First-principles data

harmonic transition-state theory on optB88-vdW//rev-vdW-DF2 run on dissociation of adsorbed CHC(C)O into adsorbed CC(C)O and H on Mo(321) (remark: the same calculation in rev-vdW-DF2 missed its lab check on barriers) finished: log10 of the forward rate constant in s⁻¹ at 200 °C = 3.5, log10 of the forward rate constant in s⁻¹ at 300 °C = 5.2, log10 of the forward rate constant in s⁻¹ at 400 °C = 6.5, log10 kb (s⁻¹ per site, unit coverages) at 300 °C = 4.4
harmonic transition-state theory on optB88-vdW//rev-vdW-DF2 run on dissociation of adsorbed CH₃CH₂CH₂CH₃ into adsorbed CH₃CH₂CH₂CH₂ and H on Ru(0001) (remark: the same calculation in rev-vdW-DF2 missed its lab check on barriers) finished: log10 of the forward rate constant in s⁻¹ at 200 °C = 5.7, log10 of the forward rate constant in s⁻¹ at 300 °C = 6.9, log10 of the forward rate constant in s⁻¹ at 400 °C = 7.7, log10 kb (s⁻¹ per site, unit coverages) at 300 °C = 6.2, log10 of the reaction probability per gas-surface collision at 300 °C = -3.5